Computed values

At the r2SCAN+D3(BJ) level, ClNb3S17Te6W9 in P31m shows an a of 5.700 Å and a cell length c of 25.22 Å.
According to DFT-r2SCAN, the (100) surface of Ti2IrSi2 in P4/mbm (6.1 Å film) has an average nearest-neighbor distance ⟨dNN⟩ of 2.474 Å, a z_max − z_min of the slab's atomic positions of 5.078 Å and a shortest interatomic distance of 2.346 Å.
At the r2SCAN+SOC level, an Au-on-Co substitution (AuCo) in B2 cobalt monosilicide (12.5% Au-doped) shows a N(E) within ~0.4 eV of EF of 0.539 states/eV per atom, a M_tot per cell of 4.819 μ_B, a highest spin moment of any atom of 0.794 μ_B and a maximum absolute site-resolved orbital moment m_orb of 0.021 μ_B.
According to r2SCAN+D4, neutral Ga on the As site (GaAs) (site 4 of 4) in Al6As4GaP3 in Imm2 (28-atom supercell) (remark: doubtful: the moment doesn't fit the electron count, so bands are partly filled on this k-mesh) has a M_tot per cell of 1 μ_B and a highest spin moment of any atom of 0.190 μ_B.
According to PET-OMat-S (machine-learned potential), a (11-20)-oriented SSb2Y3 surface in P-3m1 (12.5 Å slab) has a γ_surf of 0.9 J/m2.
According to DFT-r2SCAN, Ag3Pt2Sc3 in P-62m has a calculated Eg of 0.0 eV.
According to HISS, a neutral Rh vacancy (VRh) in CrRh2Se4 in P-1 (28-atom supercell) has a M_tot per cell of 1 μ_B and a highest spin moment of any atom of 3.498 μ_B.
At the DFT-r2SCAN level, a (010)-oriented HfMnO4 surface in P2/c (5.1 Å slab) (remark: not the ground state) shows an electron affinity χ of 5.9 eV.
At the SevenNet-l3i5 (machine-learned potential) level, CGaTiZr2 in Cmcm shows a bulk modulus K of 116 GPa.
According to DFT-r2SCAN, a neutral Al vacancy (VAl) in ordered In1.5Al0.5NP in Amm2 (supercell size: 32 atoms, reference: pure elements) has an E_f of 3.8 eV.
At the DFT-PBEsol level, neutral Mg on the Ga site (MgGa) in Ga12Mg in Im-3 (26-atom supercell) shows a N(E) within ~0.4 eV of EF of 0.384 states/eV per atom.
According to DFT-PBEsol, a Pb-on-Al substitution (PbAl) in AlPd2ScSr in I-4m2 (site fraction 1/5) has a substitutional energy of 0.5 eV.
At the DFT-PBEsol level, TaTi5 in P6/mmm shows an E_f of 0.0 eV atom⁻¹.
At the DFT-r2SCAN level, F substituting for O (site 1 of 2) in Ir2CuO6 in P42/mnm (1 in 24) shows a N(E) within ~0.4 eV of EF of 0.666 states/eV per atom.
At the PET-MAD-S 1.6 (machine-learned potential) level, AlAuC2V4 in P-6m2 (remark: without LO-TO splitting) shows a maximum zone-center phonon frequency (no LO-TO splitting) of 703 cm^-1.
At the r2SCAN0 level, F2Sr2Te2Zn in P-4m2 shows a calculated maximum gap around the Fermi energy of 3.683 eV and a calculated E_gap (HOMO-LUMO) of 3.683 eV.
At the DFT-r2SCAN level, the (001) surface of CaCrO3 in Pnma (7.8 Å film) (remark: not the ground state) shows a N(E) within ~0.2 eV of EF of 0.352 states/eV per atom, a near-EF spin polarization of 100 % and a highest spin moment of any atom of 2.187 μ_B.
According to HISS, Ni substituting for Pd in Pd3In7 in Im-3m (1 in 12) has a N(E) within ~0.4 eV of EF of 0.178 states/eV per atom.
According to DFT-HSE06, neutral Mo on the Ag site (MoAg) in a sheet of Ag2Br6Mo (36-atom supercell) has an electron work function of 6.6 eV.
At the HISS level, a (001) surface slab of ThN (thorium nitride) (thickness ~13 Å, Ti replacing the outermost Th atoms) shows a calculated Eg of 0.0 eV.
According to DFT-HSE06, Au3FrSe2 in C2/m has a calculated Eg of 2.9 eV.
At the DFT-r2SCAN level, GaNi2V in P4/mmm shows an E_f of -0.3 eV atom⁻¹.
According to DFT-HSE06, Cu9AlIn2 in Immm (remark: doubtful: it includes the strain energy of another functional's geometry) has an enthalpy of mixing ΔH_mix from the Fm-3m end members Cu3Al and Cu3In of -0.560 meV per atom.
According to r2SCAN+SOC, a (001)-oriented Ag4Ga5Zn2 surface in C2/m (6.3 Å slab) (remark: doubtful) has a N(E) within ~0.2 eV of EF of 0.391 states/eV per atom.
At the optPBE-vdW level, a (10-10)-oriented MgNiSc surface in P-62m (18.2 Å slab) shows an electron work function of 3.5 eV.
At the PET-OMAD-S (machine-learned potential) level, YNb2Ge2 in Fmmm shows an atomic volume of 19 A^3/atom.
At the DFT-PBEsol level, a (110)-oriented AgGaInLa surface in F-43m (5.0 Å slab) (remark: doubtful: the gap is so narrow that the bands may be crossed or inverted) shows a calculated min. direct gap of 0.051 eV.
According to DFT-PBEsol, MgPtNiAl in F-43m (remark: without LO-TO splitting) has a maximum zone-center phonon frequency (no LO-TO splitting) of 338 cm^-1.
At the vdW-DF-cx level, C2Cr4PZn in P-6m2 shows a N(E) within ~0.4 eV of EF of 0.941 states/eV per atom.
At the r2SCAN+D3(BJ) level, Zr4GeC2As in P-6m2 shows an atomic volume of 16 A^3/atom.
According to PET-OMat-S (machine-learned potential), a neutral H interstitial in YbMgGe in Pnma (24-atom cell, from the pure elements) (remark: doubtful: it relaxed to a cell whose proportions differ from the given one's by over 8%) has an E_f of -0.5 eV.
According to BEEF-vdW, Au4Ag2Sn3 in C2/m has a calculated Eg of 0.0 eV.